Calculations on the (001) surface of Ga<sub>2</sub>MnSe<sub>4</sub> (space group P-42m) (top layer a half-occupied layer of Mn, then 2 Se) with r2SCAN+rVV10 yield an E<sub>SS</sub> − E<sub>V</sub> (filled surface states) of 0.54 eV and an isotropic part of the surface stress tensor (positive for tension) of -0.4 N/m.
With r2SCAN, we obtain for the (010) surface of Nb<sub>8</sub>Cu<sub>2</sub>O<sub>21</sub> (space group C2/m) (top layer a half-occupied layer of Cu, then 6 O) a Cu surface-atom displacement along the outward normal, referenced to the slab center of -1.08 Å.
With PBE0, we obtain for N on O's site next to a vacancy of O in hexagonal La2O3 (space group P-3m1) (remark: N_O–v_O(+6) has rearranged away from the named sites; N_O–v_O(+6) may not be converged; N_O(+4) may not be converged; a level of N_O–v_O may be missing) a binding energy E<sub>b</sub> for N<sub>O</sub>[+4] + V<sub>O</sub>[+2] ⇌ (N<sub>O</sub>–V<sub>O</sub>)[+6] (energy released on pairing) of -0.58 eV.
Calculations on the (100) surface of Al<sub>2</sub>ZnSe<sub>2</sub>S<sub>2</sub> (space group C2) (top layer Se (out of SeS), then S (out of SeS) and ZnAl<sub>2</sub>, from the bulk band edges) with HSE06 yield an ionization potential of 7.59 eV.
Calculations on C substituting for Sb (C<sub>Sb</sub>) in Ba<sub>2</sub>Li<sub>2</sub>SbAs (space group P-6m2) (in the growth that favours it most) with r2SCAN+rVV10 with HSE06 band edges yield a formation energy (charge +1, Fermi level at VBM) of 2.56 eV, a formation energy (charge 0, Fermi level at VBM) of 2.75 eV and a formation energy (charge -1, Fermi level at VBM) of 3.43 eV.
With r2SCAN+rVV10, we obtain for a random solid solution of GeS<sub>0.5</sub>Se<sub>0.5</sub> (space group Pnma) a heat of mixing of 4.6 meV/atom, a regular-solution coefficient of the mixing energy of 0.037 eV per shared site, a crystal density of 4.74 g/cm^3 and a volume in excess of the Vegard's law prediction of 0.5 %.
With r2SCAN with HSE06 band edges, we obtain for a Ca vacancy (V<sub>Ca</sub>) in ZnCaO<sub>2</sub> (space group Pna2<sub>1</sub>) (in the growth that favours it most) a defect formation energy at mid-gap of 1.97 eV.
With r2SCAN, we obtain for the (101) surface of zavaritskite (BiOF) (space group P4/nmm) (ending in F over O, from the bulk band edges) an E<sub>vac</sub> − E<sub>CBM</sub> of 3.23 eV.
Calculations on the (10-1) surface of FeCaO<sub>2</sub>Cl (space group C2/m) (top layer Cl, then FeO<sub>2</sub>, from the bulk band edges) with HSE06 yield an ionization potential of 7.01 eV.
With r2SCAN with HSE06 band edges, we obtain for F substituting for O (F<sub>O</sub>) in double perovskite MoMgBa<sub>2</sub>O<sub>6</sub> (in the growth that favours it most) (remark: further charges may be stable) a defect formation energy at mid-gap of -0.95 eV.
Calculations on an O vacancy (V<sub>O</sub>) in BaZrB<sub>2</sub>O<sub>6</sub> (space group R-3) with r2SCAN with HSE06 band edges (remark: further charges may be stable) yield an E<sub>ZPL</sub> (hole capture, initial charge 0) of 3.29 eV, a relaxation energy E<sub>rel</sub> (hole capture, initial charge 0) of 1.51 eV, a vertical emission energy for radiative hole capture by the 0 state of 1.78 eV and a full width at half maximum of the emission band at 300 K for hole capture at charge 0 of 0.91 eV.
With r2SCAN, we obtain for a neutral Rh vacancy (V<sub>Rh</sub>) in Sn<sub>4</sub>Rh (space group P3<sub>1</sub>21) (Rh-rich) a ΔE<sub>f</sub> of 2.63 eV.